DFT results

With SevenNet-l3i5 (machine-learned potential), we obtain for a neutral Fe vacancy in FeNi7 [P4/mmm] (32-atom cell, Fe-rich) a ΔEf of 1.6 eV.